Simulation summary

1. CaAl₂Si₂ in No. 164: GGA-PBEsol total magnetic moment per atom 0.00 μ_B/atom
2. Yb₃S₂F₄ in No. 139: r2SCAN meta-GGA maximum local magnetic moment 0.63 Bohr magnetons, saturation magnetization 0.17 T, absolute DOS spin polarization at E_F 100 %
3. ZnSe with 8% ZnS, doped with 10^17 cm⁻³ Na, grown at 775 °C with anion share 1 and 10^−1 bar of hydrogen, annealed at 500 °C: our DFT code (r2SCAN) (remark: hydrogen from H2 or its compound with the anion, whichever gives it the lower chemical potential) decimal logarithm of the hole number density per cubic centimetre 17.32, thermodynamic supersaturation -0.271 eV
4. Ba3IrC in Immm: r2SCAN+rVV10 formation energy from the elements -0.12 eV per atom
5. LaCuGe in P-6m2, (10-11) surface: r2SCAN meta-GGA (remark: on the Cu side of (10−11), nearest to Cu) dissociative chemisorption energy of CH₄ with fragments on neighbouring sites at the r²SCAN level -0.80 eV
6. dimerized surface with F–Si–Si(O)–CH₃ units at +1 percent applied strain: Quantum ESPRESSO (PBE, equivalent core) O 1s core-level shift -1.36 eV, ΔE_B(Si 2p) of the left atom 0.91 eV, right-atom Si 2p BE shift 0.60 eV
7. hole polaron in rutile-type SnO₂ strained by −2% and +3%: our DFT code (PBEsol+U) carrier self-trapping energy (E_st) 0.895 eV, activation energy for hopping 0.475 eV, optical ionization energy 2.37 eV
8. A15 Mo₃Sn in No. 223: r2SCAN meta-GGA volumetric mass density 10.22 g/cm3, formation energy ΔE_cp relative to the most competing phases 55 meV per atom, cohesive energy 4.98 eV per atom, N(E_F) 0.55 per eV per atom
9. InTaS₂ in No. 187: r2SCAN meta-GGA mean surface energy of the equilibrium morphology 0.53 J/m2, Wulff area fraction of the main facet family 52 %, particle flatness (Wulff model) 2.56, elongation of the equilibrium crystal shape 1, Wulff shape sphericity Ψ 0.80, E_form (5 nm NP) -0.906 eV per atom
10. LiPtAl₂ in No. 225, (110) facet: GGA-PBE E_vac − E_F 3.82 eV
11. chalcopyrite AgAlSe2 in I-42d, (101) surface: r2SCAN+rVV10 electron affinity (semilocal DFT) 4.15 eV, ionization potential (semilocal DFT) 5.93 eV
12. H2N–Si–CH2–Si–OH dimers at +0.5% strain: VASP (PBE, initial state) ΔE_B(Si 2p) of the left atom 0.43 eV, right-atom Si 2p BE shift 0.11 eV
13. Li₂BiNbO₆ in No. 146: the learned potential PET-MAD, at its own relaxed structure and not DFT's MLIP-relaxed volume 11.71 Å³/atom, ML-potential energy of formation for structures optimised with the same potential -1.986 eV per atom, MLIP energy above competing phases (MLIP-relaxed structures) 104 meV per atom
14. ZrNCl in R-3m, (0001) surface: r2SCAN+D4 γ_surf 0.09 J/m2
15. chalcopyrite CuGaS2 in I-42d: r2SCAN meta-GGA formation energy from the elements -0.71 eV per atom
16. ordered RaTe₀.₅Se₀.₅ in No. 166, As substitutional on Se (As_{Se}): r2SCAN+rVV10, against HSE06's band edges donor energy level below the bottom of the conduction band 2.25 eV, dopant acceptor level above the valence band maximum 1.22 eV, ionisation energy of the defect's deepest level with respect to the closer band edge 1.22 eV